r²SCAN gives orthorhombic ZnAlON (space group Pmc2$_{1}$, #26) (remark: signs depend on the cell's orientation) a SHG coefficient d$_{31}$ of -5.75 pm/V, a SHG coefficient d$_{32}$ of 0.67 pm/V and a SHG coefficient d$_{33}$ of -0.56 pm/V.
r²SCAN gives Tl2ZnI4 (space group P21) (remark: signs depend on the cell's orientation) a SHG coefficient d$_{22}$ of -9.77 pm/V, a SHG coefficient d$_{23}$ of 4.26 pm/V, a SHG coefficient d$_{16}$ of 2.07 pm/V and a SHG coefficient d$_{14}$ of -0.28 pm/V.